Calculated properties

ZB GaAs, As_Ga–Sn_Ga pair, defect charge of +1
functional: r2SCAN meta-GGA
remark: such values missed their lab check; one k-point can split like atoms by about 0.3 eV
initial-state As 3d binding-energy shift from the perfect crystal (one atom 1.8 Å from the defect's centre): -0.11 eV
initial-state As 3d binding-energy shift from the perfect crystal (one atom 2.1 Å from the defect's centre): 1.26 eV
initial-state As 3d binding-energy shift from the perfect crystal (mean over 2 atoms 2.6 Å from the defect's centre): 0.59 eV
initial-state As 3d binding-energy shift from the perfect crystal (one atom 3.5 Å from the defect's centre): 0.56 eV
initial-state As 3d binding-energy shift from the perfect crystal (mean over 2 atoms 3.9 Å from the defect's centre): 0.44 eV
initial-state As 3d binding-energy shift from the perfect crystal (one atom 5.0 Å from the defect's centre): 0.19 eV